Relaxed structures from a DFT study of interstitial Li in GaAl7N8 (Cm)

They can include metastable forms and reference structures, such as a clean host or a free molecule. Learned potentials proposed many of the starting structures, and made any amorphous part.

A periodic cell (Al28Ga4LiN32, charge +1), relaxed in r2SCAN:
65
Lattice="-5.0094 -6.2314 -5.3961 5.0094 -6.2314 5.3961 -5.0098 -6.2314 5.3975" pbc="T T T"
Al -4.981 -7.795 -2.674
Al -2.405 -3.199 -1.851
Al -7.515 -9.359 -1.782
N -4.374 -9.36 -1.832
Al -2.481 -9.338 -1.803
Al -2.507 -6.251 -1.809
N -4.409 -6.225 -1.795
Ga -0.003 -12.465 0.004
Al -5.05 -12.41 0.032
N -6.967 -9.355 0.015
N -1.9 -9.351 -0.003
Ga -5.016 -9.344 0.001
Al -5.004 -6.239 0.006
N -1.958 -6.233 -0.01
N -1.918 -3.099 -0.006
Al 0.005 -3.12 0.006
Al -7.526 -10.917 0.896
N -4.389 -10.924 0.926
Al -2.498 -10.904 0.901
N 0.605 -10.872 0.924
N -4.404 -7.762 0.922
Al -2.514 -7.795 0.891
N 0.609 -7.82 0.899
Al -2.497 -4.674 0.903
N 0.602 -4.653 0.925
N 0.599 -1.593 0.929
Al -0.047 -7.796 2.634
N -6.898 -14.022 2.689
Al -4.995 -14.021 2.689
N -6.885 -10.955 2.675
Al -4.986 -10.92 2.698
N -1.895 -10.901 2.703
Al 0.006 -10.897 2.706
Al -5.01 -7.79 2.7
N -1.921 -7.796 2.69
N -1.895 -4.676 2.705
Al 0.005 -4.684 2.709
N -1.867 -14.028 2.759
N -4.369 -12.47 3.548
Al 2.574 -6.152 3.546
N -4.406 -15.578 3.586
Al -2.478 -12.458 3.617
N -4.434 -9.352 3.598
Al -2.528 -9.35 3.583
N 0.653 -9.322 3.569
N 0.616 -6.266 3.61
N -4.401 -6.234 3.561
Al -2.505 -6.234 3.589
Li 1.407 -7.805 4.51
Al -5.004 -15.581 5.385
Ga -5.018 -12.465 5.376
N -1.902 -12.46 5.416
Ga -0.057 -9.409 5.424
N -1.98 -9.347 5.387
N 3.037 -6.256 5.386
N -1.92 -6.235 5.392
Al -2.509 -14.021 6.303
N 0.621 -10.951 6.32
Al -2.519 -10.907 6.292
Al -2.517 -7.786 6.302
N 0.64 -7.76 6.284
Al 2.588 -7.794 6.406
N -1.916 -14.017 8.118
N -1.874 -10.871 8.07
Al 0.025 -10.9 8.094

A periodic cell (Al28Ga4LiN32, charge -1), relaxed in r2SCAN with forces of up to 0.13 eV/Å left:
65
Lattice="-5.0094 -6.2314 -5.3961 5.0094 -6.2314 5.3961 -5.0098 -6.2314 5.3975" pbc="T T T"
Al -5.079 -7.765 -2.64
N -4.418 -9.347 -1.832
Al -2.53 -9.346 -1.769
N -4.426 -6.216 -1.781
Al -2.519 -6.236 -1.803
Al -2.296 -3.116 -1.823
N -6.934 -12.465 0.023
N -2.007 -12.445 -0.008
Ga -0.079 -12.422 -0.007
N -6.98 -9.346 0.017
Ga -5.03 -9.348 0.02
N -1.925 -9.348 0.013
Al -0.015 -9.348 0.008
N -2.002 -6.253 -0.007
Ga -0.076 -6.271 -0.005
N -1.809 -3.116 0.009
N -4.41 -10.95 0.909
Al -7.526 -10.9 0.924
Al -2.527 -10.9 0.928
N 0.598 -10.873 0.892
Al -2.525 -7.797 0.929
N 0.599 -7.822 0.89
N -4.408 -7.748 0.909
Al -2.472 -4.646 0.901
N 0.452 -4.772 1.002
N 0.447 -1.457 1.003
N -6.895 -14.042 2.682
Al -4.94 -13.967 2.721
N -1.95 -14.026 2.744
N -6.85 -10.965 2.686
Al -4.973 -10.903 2.698
N -1.894 -10.903 2.706
Al 0.023 -10.878 2.693
Al -4.973 -7.791 2.698
N -1.89 -7.796 2.71
Al 0.027 -7.815 2.691
N -1.946 -4.669 2.745
Al -0.066 -4.699 2.756
N 0.92 -9.345 3.28
N -4.425 -9.348 3.545
N -4.452 -15.579 3.599
Al -2.547 -15.58 3.619
N -4.373 -12.439 3.588
Al -2.487 -12.443 3.616
N -4.372 -6.255 3.588
Al -2.486 -6.252 3.616
N 0.584 -6.248 3.615
Al 2.491 -6.227 3.591
Al -2.406 -9.35 3.749
Ga 0.042 -9.364 5.015
N -1.924 -12.459 5.419
Al -0.002 -12.41 5.421
Al -4.771 -9.346 5.448
Al -0.004 -6.287 5.42
N -2.707 -9.342 5.598
Al -2.516 -14.025 6.32
Al -2.701 -11.01 6.334
N 0.646 -10.914 6.339
N 0.633 -7.792 6.335
Al 2.531 -7.822 6.296
Al -2.709 -7.676 6.334
Li -1.15 -9.328 6.876
N -1.84 -13.961 8.083
Al 0.067 -10.958 8.114
N -1.885 -10.882 8.08

A periodic cell (Al28Ga4LiN32, atomic moments summing to 0.5 μB), relaxed in r2SCAN with forces of up to 0.27 eV/Å left:
65
Lattice="-5.0094 -6.2314 -5.3961 5.0094 -6.2314 5.3961 -5.0098 -6.2314 5.3975" pbc="T T T"
Al -5.03 -7.794 -2.678
N -4.377 -9.346 -1.832
Al -2.484 -9.343 -1.79
N -4.387 -6.264 -1.813
Al -2.503 -6.238 -1.794
Al -2.458 -3.098 -1.823
Ga -0.042 -12.453 0.039
Al -4.92 -12.404 0.047
N -6.963 -9.361 0.004
Ga -5.011 -9.314 0.001
N -1.897 -9.336 0.014
N -1.925 -6.239 0.001
N -1.898 -3.127 -0.007
N 0.636 -7.807 0.846
Al -7.526 -10.919 0.912
N -4.381 -10.895 0.932
Al -2.491 -10.891 0.902
Al -2.505 -7.778 0.914
N -4.397 -7.729 0.912
Al -2.423 -4.686 0.936
N 0.609 -4.646 0.915
N 0.559 -1.58 0.944
N 0.596 -10.876 0.957
Al 0.083 -7.756 2.583
N -6.906 -14.022 2.717
Al -5.011 -14.048 2.655
N -1.922 -14.03 2.693
N -6.909 -10.918 2.696
Al -5.023 -10.907 2.694
N -1.921 -10.907 2.687
Al -5.009 -7.768 2.688
N -1.87 -7.787 2.739
N -1.857 -4.654 2.734
Al 0.023 -4.665 2.707
Al -0.01 -10.881 2.798
N -4.39 -12.473 3.509
N 0.687 -9.256 3.475
N -4.417 -15.579 3.606
Al -2.516 -15.573 3.6
Al -2.496 -12.467 3.585
Al -2.586 -9.395 3.563
N -4.459 -9.344 3.579
N -4.401 -6.244 3.613
Al -2.527 -6.179 3.585
N 0.589 -6.234 3.6
Al 2.502 -6.226 3.58
Li -1.075 -7.859 4.553
Ga -4.997 -12.453 5.347
Ga 0.021 -9.662 5.336
Al -5.001 -15.591 5.401
N -1.927 -12.467 5.392
Al -0.004 -12.379 5.376
Al -5.001 -9.341 5.399
N -2.074 -9.275 5.382
N -1.875 -6.257 5.395
N 3.011 -6.237 5.394
N 0.559 -7.837 6.241
Al -2.483 -14.018 6.284
Al -2.501 -10.889 6.277
Al 2.468 -7.824 6.284
Al -2.585 -7.768 6.377
N 0.752 -11.04 6.48
N -1.885 -13.993 8.08
N -1.897 -10.898 8.089
Al 0.006 -10.919 8.153

A periodic cell (Al28Ga4LiN32, charge +1), relaxed in r2SCAN with forces of up to 0.13 eV/Å left:
65
Lattice="-5.0094 -6.2314 -5.3961 5.0094 -6.2314 5.3961 -5.0098 -6.2314 5.3975" pbc="T T T"
Al -4.902 -7.697 -2.64
N -4.387 -9.347 -1.866
Al -2.474 -9.347 -1.803
N -4.37 -6.178 -1.767
Al -2.467 -6.217 -1.8
Al -2.453 -3.115 -1.788
N -6.903 -12.457 -0.001
Al -5.002 -12.47 0.015
N -1.932 -12.45 -0.005
N -6.954 -9.346 0.019
Ga -5.001 -9.346 -0.007
N -1.891 -9.346 -0.003
Al 0.012 -9.346 0.015
Al -5.002 -6.224 0.015
N -1.931 -6.244 -0.006
N -1.852 -3.115 0.035
Al -7.492 -10.908 0.92
N -4.373 -10.942 0.901
Al -2.48 -10.895 0.899
N 0.637 -10.873 0.925
N -4.373 -7.752 0.903
Al -2.48 -7.798 0.9
N 0.637 -7.819 0.926
Al -2.53 -4.721 0.877
N 0.613 -4.615 0.937
N 0.614 -1.613 0.935
Li -1.045 -3.116 1.787
N -1.847 -14.053 2.686
N -6.908 -14.013 2.7
Al -5.007 -14.02 2.713
N -6.872 -10.902 2.711
Al -4.976 -10.916 2.676
N -1.867 -10.912 2.693
Al 0.03 -10.886 2.701
Al -4.976 -7.777 2.677
N -1.867 -7.781 2.693
Al 0.03 -7.808 2.702
N -1.849 -4.642 2.687
Al 0.103 -4.766 2.757
N -4.363 -9.347 3.53
N -4.42 -15.578 3.608
N -4.359 -12.466 3.553
Al -2.463 -12.472 3.587
Al -2.464 -9.347 3.564
N 0.659 -9.347 3.57
N 0.639 -6.284 3.63
N -4.36 -6.227 3.553
Al -2.464 -6.222 3.588
Al 2.542 -6.244 3.596
Al -2.542 -15.578 3.653
Al -4.891 -9.347 5.287
Ga -4.989 -12.46 5.398
N -1.894 -12.466 5.395
N -1.961 -9.346 5.383
Ga -0.003 -9.346 5.395
Ga -4.99 -6.232 5.398
Al -2.482 -14.016 6.317
Al -2.487 -10.908 6.297
N 0.611 -10.934 6.33
Al -2.486 -7.784 6.297
N 0.611 -7.76 6.331
Al 2.48 -7.741 6.275
N -1.863 -14.023 8.107
N -1.898 -10.911 8.096
Al 0.003 -10.904 8.108

A periodic cell (Al28Ga4LiN32, charge -1), relaxed in r2SCAN with forces of up to 0.19 eV/Å left:
65
Lattice="-5.0094 -6.2314 -5.3961 5.0094 -6.2314 5.3961 -5.0098 -6.2314 5.3975" pbc="T T T"
Al -5.014 -7.771 -2.625
Al -2.294 -3.197 -1.858
Al -7.517 -9.37 -1.781
N -4.364 -9.363 -1.84
Al -2.47 -9.343 -1.832
Al -2.508 -6.259 -1.816
N -4.405 -6.208 -1.778
Al -5.038 -12.474 0.033
Ga -0.035 -12.43 -0.004
N -6.965 -9.357 0.017
Ga -5.013 -9.353 -0.006
N -1.905 -9.356 -0.022
N -1.92 -6.265 -0.042
N -1.805 -3.104 -0.013
Al -7.537 -10.922 0.889
N -4.395 -10.95 0.882
Al -2.508 -10.911 0.884
N 0.598 -10.858 0.915
N -4.399 -7.764 0.883
Al -2.513 -7.791 0.873
N 0.616 -7.843 0.873
Al -2.369 -4.681 0.903
N 0.552 -4.755 0.976
N 0.47 -1.466 1.014
Al -4.98 -14.044 2.639
N -6.887 -10.994 2.647
Al -5.007 -10.955 2.645
Al -0.009 -7.832 2.627
N -6.9 -14.027 2.662
N -1.901 -10.892 2.683
Al 0.024 -10.865 2.73
Al -5.019 -7.771 2.653
N -1.902 -7.809 2.669
Al 0.015 -4.712 2.729
N -1.885 -14.034 2.788
N -1.861 -4.684 2.752
N -4.553 -9.367 3.436
N -4.368 -12.481 3.527
N 0.794 -9.323 3.472
Al 2.558 -6.161 3.526
N -4.407 -15.587 3.584
Al -2.481 -12.447 3.609
Al -2.615 -9.345 3.55
N -4.389 -6.252 3.574
Al -2.495 -6.255 3.587
N 0.621 -6.299 3.618
Li 1.397 -7.897 4.536
N -2.817 -9.277 5.343
Al -5.01 -15.588 5.373
Ga -5.003 -12.491 5.362
N -1.901 -12.453 5.405
Al 0.026 -12.421 5.416
Ga -0.112 -9.564 5.431
Al -4.765 -9.336 5.394
N -1.92 -6.249 5.395
N 3.03 -6.237 5.356
Al -2.515 -10.845 6.241
Al -2.51 -14.01 6.293
Al -2.632 -7.761 6.303
N 0.729 -7.749 6.298
N 0.82 -11.073 6.407
Al 2.668 -7.809 6.388
N -1.898 -13.987 8.083
N -1.865 -10.876 8.05
Al 0.055 -10.917 8.07

A periodic cell (Al28Ga4LiN32, charge +1), relaxed in r2SCAN with forces of up to 0.26 eV/Å left:
65
Lattice="-5.0094 -6.2314 -5.3961 5.0094 -6.2314 5.3961 -5.0098 -6.2314 5.3975" pbc="T T T"
Al -4.966 -7.786 -2.735
N -4.35 -9.336 -1.858
N -4.356 -6.216 -1.88
Al -7.468 -9.318 -1.813
Al -2.454 -9.34 -1.823
Al -2.455 -6.216 -1.843
Al -2.452 -3.088 -1.822
Al -4.888 -6.221 -0.125
Al -4.989 -12.447 0.002
N -1.933 -12.446 0.008
N -6.934 -9.343 -0.017
Ga -4.982 -9.331 -0.012
N -1.884 -9.336 -0.015
N -1.951 -6.214 -0.025
N -1.883 -3.093 -0.015
Al -7.481 -10.897 0.887
N -4.365 -10.92 0.913
Al -2.473 -10.885 0.906
N 0.646 -10.853 0.889
Al -2.473 -7.778 0.886
N 0.621 -7.803 0.92
N -4.386 -7.719 0.922
Al -2.479 -4.651 0.887
N 0.622 -4.627 0.918
N 0.645 -1.578 0.887
N -6.867 -14.012 2.68
Al -4.971 -13.985 2.689
N -1.854 -14.002 2.696
N -6.869 -10.882 2.682
Al -4.972 -10.907 2.687
N -1.856 -10.892 2.697
Al 0.041 -10.876 2.663
Al -4.889 -7.866 2.744
N -1.889 -7.78 2.686
Al 0.012 -7.773 2.698
N -1.889 -4.651 2.686
Al 0.012 -4.658 2.696
N 0.66 -9.326 3.539
N -4.378 -6.214 3.515
N -4.361 -15.508 3.617
N -4.344 -12.445 3.559
Al -2.447 -12.447 3.596
N -4.365 -9.379 3.609
Al -2.459 -9.345 3.582
Al -2.466 -6.215 3.58
N 0.597 -6.215 3.594
Al 2.476 -6.217 3.642
Al -4.992 -15.556 5.399
Ga -5.003 -12.447 5.384
N -1.843 -12.444 5.42
Al -4.991 -9.337 5.396
N -1.927 -9.317 5.377
Ga 0.032 -9.332 5.383
Ga -4.991 -6.215 5.373
N -1.883 -6.214 5.38
Al -2.521 -14.054 6.265
N 0.624 -10.94 6.319
Al -2.519 -10.839 6.263
Al -2.472 -7.763 6.282
Al 2.536 -7.775 6.302
N 0.645 -7.742 6.31
Li -1.039 -12.447 7.182
N -1.837 -13.971 8.071
N -1.839 -10.922 8.072
Al 0.115 -10.796 8.138

A periodic cell (Al28Ga4LiN32, charge +1), relaxed in r2SCAN with forces of up to 0.22 eV/Å left:
65
Lattice="-5.0094 -6.2314 -5.3961 5.0094 -6.2314 5.3961 -5.0098 -6.2314 5.3975" pbc="T T T"
Al -4.98 -7.766 -2.673
Al -7.501 -9.344 -1.789
N -4.337 -9.289 -1.79
Al -2.443 -9.326 -1.777
N -4.391 -6.221 -1.767
Al -2.485 -6.221 -1.771
Al -2.445 -3.118 -1.776
N -6.894 -12.452 0.043
Al -4.989 -12.455 0.018
N -1.946 -12.453 0.014
Ga 0.003 -12.454 0.031
N -6.958 -9.34 0.017
Ga -5.011 -9.331 0.028
N -1.877 -9.348 0.02
Al -4.999 -6.221 0.025
N -1.875 -3.097 0.02
N -1.911 -6.222 0.054
Al -7.495 -10.898 0.94
N -4.376 -10.921 0.921
Al -2.482 -10.897 0.919
N 0.633 -10.864 0.946
Al -2.531 -7.835 0.899
N 0.613 -4.655 0.949
Al -2.527 -4.609 0.903
N 0.635 -1.581 0.947
N 0.61 -7.788 0.951
N -4.398 -7.747 0.95
Li -1.025 -6.23 1.792
N -6.875 -14 2.73
Al -4.98 -14.021 2.697
N -1.869 -14.025 2.713
N -6.875 -10.905 2.731
Al -4.979 -10.888 2.695
N -1.869 -10.882 2.714
Al 0.029 -10.909 2.722
Al -5.006 -7.775 2.73
N -1.852 -7.758 2.708
N -1.848 -4.686 2.711
Al 0.099 -7.871 2.775
Al 0.099 -4.573 2.772
N -4.33 -12.454 3.511
N -4.395 -15.571 3.613
Al -2.438 -12.454 3.593
N 0.671 -9.387 3.609
N -4.398 -9.335 3.611
Al -2.492 -9.332 3.607
N -4.384 -6.222 3.589
N 0.59 -6.222 3.589
Al 2.512 -6.22 3.609
Al -2.514 -6.221 3.678
Ga -4.909 -12.454 5.291
Al -4.981 -15.57 5.421
N -1.897 -12.455 5.411
Al -4.98 -9.336 5.421
N -1.949 -9.334 5.413
Ga -0.002 -9.345 5.426
Al -2.49 -14.007 6.318
Al -2.487 -10.9 6.318
N 0.615 -10.929 6.346
Al -2.484 -7.775 6.335
N 0.634 -7.756 6.319
Al 2.528 -7.779 6.314
N -1.897 -14.01 8.116
N -1.893 -10.895 8.116
Al 0.007 -10.9 8.125

A periodic cell (Al28Ga4LiN32, atomic moments summing to 0.5 μB), relaxed in r2SCAN with forces of up to 0.20 eV/Å left:
65
Lattice="-5.0094 -6.2314 -5.3961 5.0094 -6.2314 5.3961 -5.0098 -6.2314 5.3975" pbc="T T T"
Al -4.989 -7.838 -2.724
N -4.37 -9.36 -1.805
Al -2.48 -9.383 -1.761
Al -7.515 -9.35 -1.806
N -4.416 -6.267 -1.829
Al -2.516 -6.243 -1.78
Al -2.512 -3.141 -1.811
Al -5.018 -12.481 0.04
Ga -0.066 -12.441 0.035
N -6.983 -9.361 -0.004
Ga -5.03 -9.377 0.023
N -1.911 -9.378 0.034
Al -0.002 -9.334 0.007
Al -4.99 -6.256 -0.02
N -2.028 -6.272 0.026
Al -0.068 -3.318 -0.046
N -1.965 -3.118 -0.002
Al -7.52 -10.927 0.897
Al -2.539 -10.928 0.917
N 0.611 -10.877 0.906
N -4.408 -7.778 0.903
Al -2.517 -7.821 0.921
N 0.583 -7.781 0.892
Al -2.521 -4.686 0.886
N 0.627 -1.646 0.871
N -4.432 -10.956 0.979
N 0.696 -4.655 1.024
Al -5.056 -7.799 2.63
Al -4.977 -14.062 2.715
N -1.868 -14.06 2.684
N -1.859 -10.964 2.679
N -6.95 -10.931 2.685
Al 0.033 -10.933 2.684
N -1.901 -7.803 2.725
Al 0.006 -7.783 2.679
Al 0.035 -4.676 2.732
N -1.871 -4.646 2.675
N -6.882 -14.045 2.765
Al -5.035 -10.931 2.836
N -4.307 -12.545 3.508
Al -2.42 -9.442 3.537
N 0.601 -9.358 3.537
Al -2.407 -6.17 3.545
N -4.405 -15.619 3.604
Al -2.452 -12.513 3.588
N -4.34 -9.285 3.567
N -4.356 -6.278 3.573
Al 2.478 -6.251 3.594
N 0.574 -6.245 3.632
Li -3.606 -7.804 4.518
Ga -5.055 -12.339 5.318
N -1.88 -12.475 5.392
Ga 0.001 -9.364 5.384
N -1.962 -9.346 5.383
N -1.935 -6.277 5.392
N 3.019 -6.25 5.397
Al -2.537 -14.014 6.279
N 0.594 -10.957 6.322
Al -2.466 -10.928 6.32
N 0.592 -7.789 6.322
Al 2.488 -7.813 6.308
Al -2.437 -7.822 6.41
N -1.927 -14.033 8.086
N -1.872 -10.934 8.125
Al 0.015 -10.939 8.113

A periodic cell (Al28Ga4LiN32, atomic moments summing to 0.6 μB), relaxed in r2SCAN with forces of up to 0.24 eV/Å left:
65
Lattice="-5.0094 -6.2314 -5.3961 5.0094 -6.2314 5.3961 -5.0098 -6.2314 5.3975" pbc="T T T"
Al -5.014 -7.767 -2.711
N -4.413 -9.341 -1.856
Al -7.496 -9.349 -1.808
Al -2.552 -9.283 -1.84
N -4.414 -6.247 -1.763
Al -2.514 -6.235 -1.778
Al -2.484 -3.145 -1.773
Li -1.436 -10.954 -0.866
Ga -9.943 -12.377 -0.047
N -6.954 -9.36 -0.002
Ga -5.016 -9.356 -0.007
N -1.924 -9.39 0.003
N -1.953 -6.253 0.021
Ga 0 -6.253 0.018
Al -4.998 -6.247 0.034
N -1.897 -3.124 0.026
Al 0.012 -3.104 0.016
Al -7.454 -10.915 0.944
N 0.621 -7.851 0.92
N -4.391 -7.792 0.913
Al -2.498 -7.822 0.917
Al -2.504 -4.685 0.921
N 0.614 -4.648 0.924
N 0.607 -1.548 0.905
N -4.444 -10.943 0.951
Al -2.586 -10.925 1.02
N 0.715 -10.85 1.05
N -6.908 -14 2.701
Al -4.998 -14.019 2.712
N -1.888 -14.016 2.704
N -6.884 -10.928 2.75
Al -5.011 -10.925 2.744
Al -4.984 -7.833 2.694
N -1.87 -7.848 2.698
Al 0.003 -7.84 2.695
N -1.885 -4.678 2.704
Al -0.002 -4.68 2.693
N -1.892 -10.919 2.75
Al 0.02 -10.91 2.756
N -4.279 -6.325 3.483
N -4.371 -15.549 3.582
N -4.375 -12.474 3.583
Al -2.483 -12.484 3.632
N -4.407 -9.373 3.617
Al -2.508 -9.361 3.627
N 0.634 -9.352 3.609
Al -2.428 -6.267 3.581
N 0.548 -6.259 3.58
Al 2.415 -6.337 3.558
Al -4.937 -15.645 5.402
N -1.897 -12.48 5.432
N -1.961 -9.356 5.428
Ga -0.009 -9.363 5.432
Al 0.017 -6.252 5.407
N -1.883 -6.238 5.402
N 2.946 -6.232 5.397
Al -2.498 -14.047 6.305
Al -2.502 -10.922 6.324
N 0.61 -10.95 6.35
Al -2.505 -7.775 6.298
N 0.602 -7.773 6.333
Al 2.495 -7.798 6.313
N -1.89 -14.064 8.098
N -1.921 -10.93 8.134
Al 0.066 -10.944 8.157

A periodic cell (Al56Ga8LiN64, charge +1), relaxed in r2SCAN:
129
Lattice="-10.0192 -6.2314 0.0014 10.0192 -6.2314 -0.0014 -0.0004 -6.2314 10.7936" pbc="T T T"
N -1.898 -9.345 0.001
N -6.908 -6.232 0.004
Al -5.001 -6.229 0
N 3.11 -6.23 0.002
N -1.9 -3.115 0
Al 0.004 -3.112 0.002
Ga -0.005 -0.002 0
Al -2.494 -10.9 0.901
N 0.618 -10.869 0.927
Al 2.51 -10.916 0.888
Al -7.509 -7.785 0.907
N -4.4 -7.756 0.922
Al -2.513 -7.792 0.894
N 0.617 -7.821 0.903
Al 2.509 -7.785 0.897
N 5.621 -7.756 0.924
Al 7.518 -7.793 0.902
N -4.385 -4.705 0.918
Al -2.494 -4.671 0.901
Al 2.51 -4.668 0.888
N 5.634 -4.705 0.917
N 0.617 -4.644 0.928
N 0.617 -1.589 0.923
Al -0.042 -7.793 2.634
N 3.137 -10.955 2.672
Al -4.982 -10.892 2.691
N -1.89 -10.895 2.702
Al 0.009 -10.897 2.704
N -6.905 -7.786 2.699
Al -5.007 -7.787 2.701
N -1.909 -7.793 2.694
N 3.099 -7.784 2.718
Al 5.02 -7.787 2.698
N 8.117 -7.793 2.699
Al -4.982 -4.692 2.691
N -1.89 -4.676 2.703
Al 0.007 -4.677 2.705
N 3.137 -4.632 2.673
Al 0 -1.56 2.698
Al 2.607 -9.433 3.541
Al 2.579 -6.144 3.541
Al -2.486 -12.461 3.596
N 0.594 -12.458 3.596
Al 2.497 -12.482 3.592
N 5.593 -9.351 3.592
Al -7.497 -9.329 3.599
N -4.414 -9.342 3.598
Al -2.521 -9.348 3.59
N 0.657 -9.319 3.575
Al 7.508 -9.348 3.591
N 0.622 -6.263 3.614
N -4.381 -6.237 3.563
Al -2.496 -6.231 3.595
N 5.629 -6.227 3.557
N 0.627 -3.121 3.561
Li 1.403 -7.802 4.513
Ga -0.01 -15.566 5.396
N -1.907 -12.462 5.4
Al 0 -12.473 5.396
N 3.051 -12.46 5.391
Ga 5.003 -12.462 5.395
Ga -0.058 -9.409 5.433
N -6.913 -9.349 5.397
Al -5.008 -9.347 5.397
N -1.976 -9.348 5.397
N 3.088 -9.325 5.385
Al 5.016 -9.345 5.395
N 8.054 -9.346 5.394
N 3.034 -6.253 5.381
N -1.919 -6.227 5.403
Al -0.046 -6.173 5.433
Ga 5.011 -6.23 5.395
Al -2.506 -14.017 6.305
N 0.613 -13.987 6.319
Al 2.507 -14.024 6.304
N 0.615 -10.952 6.328
Al -7.514 -10.898 6.304
N -4.405 -10.876 6.319
Al -2.516 -10.917 6.31
Al 2.508 -10.904 6.304
N 5.613 -10.867 6.317
Al 7.502 -10.898 6.309
N -4.403 -7.821 6.319
Al -2.519 -7.784 6.31
N 0.646 -7.754 6.289
N 5.611 -7.82 6.322
N 0.612 -4.688 6.328
Al 2.593 -7.789 6.407
Al 0 -17.133 8.106
Al -4.98 -14.022 8.119
N -1.9 -14.017 8.097
Al 0.002 -14.019 8.096
N 3.112 -14.024 8.096
N -6.908 -10.904 8.096
Al -5.007 -10.902 8.101
N -1.897 -10.908 8.096
Al 0.001 -10.911 8.107
N 3.111 -10.898 8.095
Al 5.013 -10.903 8.099
N 8.121 -10.909 8.095
Al -5.009 -7.791 8.099
N -1.89 -7.785 8.091
Al 0.006 -7.787 8.091
N 3.138 -7.792 8.152
Al -2.485 -15.58 8.995
N 0.592 -15.578 8.992
Al 2.496 -15.576 8.986
Al -7.496 -12.451 9.01
N -4.411 -12.458 8.997
Al -2.51 -12.46 8.99
N 0.625 -12.463 8.956
Al 2.521 -12.465 8.99
N 5.602 -12.463 8.991
Al 7.506 -12.463 8.986
Al 2.498 -9.357 9.005
N 5.641 -9.352 8.96
N -4.384 -9.346 8.956
Al -2.488 -9.346 8.992
N 0.596 -9.344 8.988
N 0.628 -6.233 8.952
Al 0.005 -15.582 10.784
N 3.054 -15.579 10.792
N -1.954 -12.464 10.79
Ga -0.005 -12.457 10.782
Al 5.019 -12.462 10.792
N 8.063 -12.463 10.788
Ga -5.009 -9.347 10.792
N 3.054 -9.345 10.792
Ga 5.009 -9.348 10.792

A periodic cell (Al56Ga8LiN64, charge -1), relaxed in r2SCAN:
129
Lattice="-10.0192 -6.2314 0.0014 10.0192 -6.2314 -0.0014 -0.0004 -6.2314 10.7936" pbc="T T T"
Al -4.997 -6.275 0
N -6.919 -6.224 0.006
N 3.101 -6.236 0.004
Al 5.023 -6.188 -0.002
N -1.837 -3.115 0.01
Al 0.242 -3.114 0.034
N 2.31 -3.112 0.195
Al -2.516 -10.878 0.89
N 0.632 -10.851 0.921
Al 2.522 -10.895 0.895
N -4.391 -7.791 0.928
Al -2.52 -7.816 0.888
N 0.632 -7.84 0.921
Al 2.522 -7.797 0.895
Al 7.559 -7.796 0.889
Al -7.711 -7.671 0.922
N 5.64 -7.745 0.906
Al 2.313 -4.787 0.92
N -4.38 -4.717 0.907
Al -2.46 -4.665 0.89
N 5.634 -4.676 0.929
N 0.454 -4.781 0.983
N 0.451 -1.447 0.983
Li -6.162 -9.337 1.451
Al -0.057 -13.998 2.737
N -1.887 -10.899 2.693
Al 0.015 -10.9 2.695
N 3.122 -10.913 2.692
N -6.889 -7.805 2.672
N -1.889 -7.795 2.692
Al 0.014 -7.792 2.694
N 3.122 -7.78 2.692
Al 5.028 -7.789 2.681
N 8.082 -7.793 2.723
Al -4.946 -7.744 2.708
Al -4.991 -4.672 2.682
N -1.936 -4.669 2.724
Al -0.057 -4.694 2.736
N 3.13 -4.656 2.671
Al 5.073 -4.717 2.706
N 0.606 -3.115 3.55
Al -2.484 -12.457 3.599
N 0.603 -12.455 3.609
Al 2.509 -12.466 3.59
Al -7.529 -9.346 3.613
N -4.412 -9.346 3.588
Al -2.495 -9.347 3.587
N 0.638 -9.346 3.559
Al 2.535 -9.346 3.594
N 5.589 -9.346 3.585
Al 7.484 -9.346 3.601
N -4.374 -6.216 3.566
Al -2.484 -6.236 3.599
N 0.603 -6.237 3.609
Al 2.509 -6.226 3.589
N 5.644 -6.244 3.564
Ga 0 -15.577 5.402
Ga -5.007 -12.458 5.394
N -1.889 -12.457 5.393
Al 0.018 -12.455 5.403
N 3.062 -12.461 5.386
N -6.899 -9.346 5.391
Al -4.991 -9.346 5.392
N -1.946 -9.346 5.388
Ga 0.012 -9.346 5.399
N 3.116 -9.346 5.393
Al 5.023 -9.346 5.389
N 8.069 -9.346 5.396
Ga -5.007 -6.233 5.394
N -1.889 -6.235 5.393
Al 0.018 -6.237 5.402
N 3.062 -6.232 5.386
Al -2.489 -14.014 6.305
N 0.648 -13.988 6.3
Al 2.534 -14.019 6.299
Al -7.485 -10.905 6.3
N -4.382 -10.868 6.313
Al -2.485 -10.905 6.305
N 0.626 -10.938 6.315
Al 2.517 -10.893 6.314
N 5.638 -10.89 6.276
Al 7.53 -10.91 6.304
N -4.382 -7.824 6.312
Al -2.485 -7.787 6.305
N 0.627 -7.753 6.316
Al 2.518 -7.8 6.314
N 5.638 -7.802 6.275
N 0.648 -4.704 6.3
N -1.808 -13.975 8.066
Al 0.062 -13.996 8.08
N 3.135 -14.024 8.092
Al -9.957 -10.927 8.081
N -6.885 -10.9 8.093
Al -4.979 -10.903 8.1
N -1.884 -10.912 8.092
Al 0.025 -10.89 8.103
N 3.137 -10.901 8.09
Al 5.042 -10.887 8.066
N 8.211 -10.948 8.065
Al -4.979 -7.789 8.1
N -1.885 -7.781 8.091
Al 0.025 -7.803 8.103
N 3.139 -7.794 8.092
Al 5.043 -7.804 8.065
N 5.913 -9.345 8.651
Al -2.323 -15.577 8.919
N 0.603 -9.346 8.944
N 0.617 -15.578 8.98
Al 2.524 -15.578 8.982
Al -7.469 -12.475 8.989
N -4.405 -12.473 8.98
Al -2.501 -12.468 8.972
N 0.658 -12.454 8.959
N 5.615 -12.451 8.978
Al 7.519 -12.455 8.97
Al 2.55 -12.449 8.987
N -4.35 -9.346 8.953
Al -2.431 -9.346 9.015
N 0.658 -6.238 8.959
Al 2.607 -9.347 9.132
Ga 5.031 -9.356 10.385
Ga -0.057 -18.629 10.768
N -1.864 -15.578 10.769
Al 0.029 -15.577 10.789
N 3.076 -15.578 10.781
N -1.989 -12.492 10.773
Ga -0.057 -12.525 10.768
N 8.031 -12.433 10.771
Ga -4.979 -9.347 10.787
